Simulation summary

r2SCAN+rVV10 gives WSeBr4 (space group P-1) a net spin moment of 0.0 μ_B/atom.